Calculations on CoSeO3·H2O (space group P2_1/c) with r2SCAN+U+rVV10 yield a V<sub>zz</sub> at the Co nucleus of 9.83 ×10²¹ V/m², a η of the EFG at Co of 0.62, a magnitude of e²qQ/h at the Co site of 99.8 MHz, a position of the highest-frequency peak in the cobalt NQR spectrum of 20.5 MHz, a V<sub>zz</sub> at the Se nucleus of -36.4 ×10²¹ V/m² and a η of the EFG at Se of 0.06.
Calculations on Sc<sub>2</sub>ZrNiCu<sub>2</sub>In<sub>3</sub> (space group #38) with DFT-r2SCAN yield an interband contribution to ε<sub>2</sub> at 0.5 eV of 32, an interband contribution to ε<sub>2</sub> at 0.75 eV of 30, an interband contribution to ε<sub>2</sub> at 1 eV of 24, an interband contribution to ε<sub>2</sub> at 1.25 eV of 31, an interband contribution to ε<sub>2</sub> at 1.5 eV of 30 and an interband contribution to ε<sub>2</sub> at 2 eV of 24.
Calculations on the strontium gold silicide SrAu<sub>2</sub>Si<sub>2</sub> (space group #139) with DFT-r2SCAN yield a bandgap calculated with spin–orbit coupling (SOC) of 0.00 eV.
With r2SCAN shifted to the HSE06 gap, we obtain for the radium scandium americium oxide Ra<sub>3</sub>Sc<sub>2</sub>AmO<sub>9</sub> (space group #164) a computed optical absorption onset relative to E<sub>g</sub> of 0.10 eV, a direct absorption onset at α = 10 μm⁻¹ of 2.56 eV, an optical absorption coefficient for vertical transitions at a wavelength of 589 nm of 2.6 per μm and a photovoltaic efficiency limit of a 0.5 μm film from direct optical transitions of 25.5 %.
Calculations on the Mn-Ti-Sn compound Mn<sub>2</sub>TiSn (space group #225) with DFT-r2SCAN yield a number of 3d electrons per manganese atom in filled states of 5.8, an E<sub>F</sub>-referenced center of mass of the occupied Mn 3d partial DOS of -2.51 eV, a number of 3d electrons per titanium atom in filled states of 3.1, an E<sub>F</sub>-referenced center of mass of the occupied Ti 3d partial DOS of -1.35 eV, a number of 5s electrons per tin atom in filled states of 1.4 and an E<sub>F</sub>-referenced center of mass of the occupied Sn 5s partial DOS of -8.58 eV.
Calculations on the lithium silver zinc fluoride Li<sub>3</sub>Ag<sub>3</sub>ZnF<sub>8</sub> (space group #166) with r2SCAN shifted to the HSE06 gap yield an ordinary refractive index at 589 nm of 1.65 and a n (E ∥ c, λ = 589 nm) of 1.64.
With DFT-r2SCAN, we obtain for La3Zn2Sb3O14 (space group R-3m) a slope of E<sub>g</sub> versus pressure of 37.2 meV/GPa, a computed V(dE_g/dV) of -6.18 eV, a computed direct band gap deformation potential ∂E<sub>g</sub>,dir/∂ln V of -6.18 eV and a bulk modulus −V(∂P/∂V) of 166 GPa.
With DFT-r2SCAN, we obtain for CsSb(PO4)2 (space group P-3) an average atomic basin volume of cesium from Bader analysis of 37.4 Å³, an average atomic basin volume of antimony from Bader analysis of 8.4 Å³, an average atomic basin volume of phosphorus from Bader analysis of 2.9 Å³ and an average atomic basin volume of oxygen from Bader analysis of 16.1 Å³.
Calculations on TlMgPS<sub>4</sub> (space group #11) with DFT-r2SCAN yield a V<sub>zz</sub> at the Tl nucleus of 6.88 ×10²¹ V/m², a η of the EFG at Tl of 0.24, a V<sub>zz</sub> at the Mg nucleus of -1.16 ×10²¹ V/m², a η of the EFG at Mg of 0.77, a magnitude of e²qQ/h at the Mg site of 5.57 MHz and a position of the highest-frequency peak in the magnesium NQR spectrum of 1.53 MHz.
Calculations on the titanium ruthenium telluride Ti<sub>6</sub>RuTe<sub>2</sub> (space group #189) with DFT-r2SCAN yield a CIELAB lightness L* of 78, an a* (CIELAB colour) of 3, a yellowness (b*) of 0.00 and a colour coordinate C* (CIELAB) of 3.
Calculations on La5AcN6 (space group C2/m) with DFT-r2SCAN yield an electron effective mass m* of 0.27 m_0.
Calculations on RbK4Ag3F12 (space group No. 204) with DFT-HSE06 yield a computed bandgap of 0.00 eV.
Calculations on the iron manganese germanide Fe<sub>2</sub>MnGe (space group #216) with DFT-r2SCAN yield a free-carrier plasma energy without interband screening of 5.74 eV, a lowest plasmon excitation energy of 19.24 eV, a fraction of incident sunlight absorbed by an opaque specimen of 43 %, a luminous transmittance T<sub>lum</sub> for a 10 nm thin film of 30 % and a mean imaginary dielectric constant ε₂ due to interband transitions at wavelengths of 800 to 2500 nm of 20.
Calculations on Sr<sub>3</sub>MgGe<sub>2</sub>O<sub>8</sub> (space group #164) with DFT-r2SCAN yield a shear elastic modulus of 59.8 GPa, a Young's modulus of 150 GPa, a Poisson's ratio (μ) of 0.25, a crystallographic density D<sub>x</sub> of 4.91 g/cc, a bulk modulus −V(∂P/∂V) of 100 GPa and a universal elastic anisotropy index of 0.45.
Calculations on the strontium manganese palladium oxide Sr<sub>2</sub>MnPdO<sub>6</sub> (space group #148) with r2SCAN+U yield a stiffness coefficient c<sub>11</sub> of 259 GPa, a stiffness coefficient c<sub>12</sub> of 141 GPa, a stiffness coefficient c<sub>13</sub> of 105 GPa, a stiffness coefficient c<sub>33</sub> of 262 GPa, a stiffness coefficient c<sub>44</sub> of 73.4 GPa and a stiffness coefficient c<sub>14</sub> of 18.9 GPa.
Calculations on the cesium lithium hafnium selenide CsLiHfSe<sub>3</sub> (space group #63) with r2SCAN+rVV10 yield a magnitude of e²qQ/h at the Li site of 0.019 MHz, a position of the highest-frequency peak in the lithium NQR spectrum of 0.009 MHz, a V<sub>zz</sub> at the Hf nucleus of 6.88 ×10²¹ V/m², a η of the EFG at Hf of 0.16, a magnitude of e²qQ/h at the Hf site of 561 MHz and a position of the highest-frequency peak in the hafnium NQR spectrum of 120 MHz.